Ba₂YS₃, thin film exposing the (010) face, ~13 Å thick, indexed on the ordered crystal's axes, outermost S replaced by O | HSE06 | work function Φ: 2.46 eV
TiV5 (space group Cmmm), (100) surface, 8.6 Å film | rVV10 | work function Φ: 4.91 eV
monoclinic FePd₂Ni₆ (space group C2/m), (010) facet, 3.6-Å-thick slab | r2SCAN | work function Φ: 4.80 eV
BaSrAg2Zn2 (space group P-3m1), (11-20) surface, 4.6 Å film | HSE06 | work function Φ: 3.20 eV
monoclinic RhAsP (space group P2₁/c), (001) facet, 8.2-Å-thick slab | HSE06 | work function Φ: 5.01 eV
LaCuAuGe2 (space group I-4m2), (100) surface, 6.4 Å film | r2SCAN | work function Φ: 3.94 eV
ScHfIr₂, thin film exposing the (100) face, film thickness ~9 Å, {110}-oriented with respect to the parent cubic axes | LDA | work function Φ: 4.46 eV
TiPt (space group P4/mmm), (110) surface, 9.8 Å film | HSE06 | work function Φ: 4.31 eV